{"compound": "Ti5Mo3", "space_group": "C2/m", "system": "pair: Mo Ti", "method": "PET-OMATPES, in a cluster expansion on structures that the potential relaxed and DFT didn't", "remark": "from a poor fit", "chemical ordering energy from a cluster expansion fitted to a machine-learning potential [meV/atom]": 14}